Simulation summary

NaAgLiRhH6 (space group P3m1); r²SCAN; enthalpy of formation -0.25 eV per atom
InSiS<sub>3</sub> (space group P-31m); r2SCAN+D3(BJ); enthalpy of formation -0.81 eV per atom
CdPbBi2 (space group I-42d); r²SCAN; enthalpy of formation 0.09 eV per atom
Ba<sub>3</sub>MgCd<sub>2</sub>O<sub>6</sub> (space group C2); WC; enthalpy of formation -2.21 eV per atom
TaAgCu<sub>4</sub> (space group F-43m); r²SCAN; enthalpy of formation 0.11 eV per atom
Rb<sub>2</sub>YGaBr<sub>6</sub> (space group R-3); HSE06; enthalpy of formation -1.80 eV per atom
LiAu<sub>2</sub>BiCl<sub>6</sub> (space group R-3); PBEsol; enthalpy of formation -0.74 eV per atom
ScWO4 (space group Cmmm); PBEsol; enthalpy of formation -2.69 eV per atom
Ti<sub>4</sub>ZnInC<sub>2</sub> (space group P-6m2); r²SCAN; enthalpy of formation -0.73 eV per atom
BaNiZnAl<sub>2</sub> (space group I4mm); PET-OMat-S (machine-learned potential); enthalpy of formation -0.24 eV per atom
NbMoB<sub>2</sub> (space group Pmc2<sub>1</sub>); PBEsol; enthalpy of formation -0.70 eV per atom
Ta<sub>2</sub>V<sub>2</sub>W<sub>3</sub> (space group R-3m); LDA (remark: doubtful: it includes the strain energy of another functional's geometry); enthalpy of formation -0.04 eV per atom
MgScAu<sub>2</sub> (space group Fm-3m); rSCAN; enthalpy of formation -0.79 eV per atom
In<sub>2</sub>AlGaSe<sub>4</sub> (space group Cm); PET-MAD-S 1.6 (machine-learned potential); enthalpy of formation -0.69 eV per atom
LaPt<sub>2</sub>PdSi<sub>2</sub> (space group P-3m1); PBEsol; enthalpy of formation -1.00 eV per atom
RhAgCu<sub>4</sub> (space group P4/mmm); PBEsol; enthalpy of formation 0.09 eV per atom